Calculated properties

[r²SCAN+rVV10 shifted to the HSE06 gap] monoclinic RbKMoSe4 (No. 11): static refractive index n(0) = 2.56, high-frequency dielectric constant = 6.54, n(589 nm) = 3.55, long-wavelength refractive-index anisotropy = 0.136, birefringence at 589 nm = 0.579, direct-transition absorption onset at α = 1 × 10⁴ cm⁻¹ = 1.79 eV
[HSE] monoclinic Co2NbSe3 (No. 11): calculated band gap = 0.2 eV
[r²SCAN+U] ErNiO3 (P21/c): electron density-of-states effective mass = 3.2 m0, effective density of states at the conduction band edge at 300 K = 1.4e+20 per cm³, energy of the next same-spin conduction band above the lowest conduction band = 0.00 eV, energy separation to the opposite-spin conduction band minimum = 1.31 eV, effective mass (holes) = 0.72 m0, hole density-of-states effective mass = 0.87 m0
[r²SCAN] tetragonal CeScO2Se (No. 99): V_zz(Sc) = 5.25 ×10²¹ V/m², scandium electric field gradient (EFG) asymmetry parameter = 0.02, Sc quadrupolar coupling constant C_Q (absolute value) = 27.9 MHz, Sc NQR frequency ν_NQR (highest line) = 5.99 MHz, V_zz(O) = -1.30 ×10²¹ V/m², oxygen electric field gradient (EFG) asymmetry parameter = 0.30
[r²SCAN] U2Co2Al (P4/mbm): PDOS(E_F) of uranium 6d orbitals per eV per atom of U = 0.36, PDOS(E_F) of uranium 5f orbitals per eV per atom of U = 1.14, PDOS(E_F) of cobalt 3d orbitals per eV per atom of Co = 0.31, PDOS(E_F) of aluminum 3p orbitals per eV per atom of Al = 0.24
[r²SCAN shifted to the HSE06 gap] Ba2AlRuO6 (Fm-3m): static refractive index n(0) = 2.42, high-frequency dielectric constant = 5.87, n(589 nm) = 2.71, direct-transition absorption onset at α = 1 × 10⁴ cm⁻¹ = 2.61 eV, calculated absorption onset relative to the band gap = 0.61 eV, direct-transition absorption onset at α = 10 × 10⁴ cm⁻¹ = 2.69 eV
[r²SCAN] La3AlSi2 (Pnma): worst-axis resistivity scaling figure of merit ρ_0 × λ = 84.5 ×10⁻¹⁶ Ω m²
[r²SCAN+U] Cu3Mo4O12 (R-3): mean Cu Bader volume = 9.5 Å³, mean Mo Bader volume = 9.9 Å³, mean O Bader volume = 11.7 Å³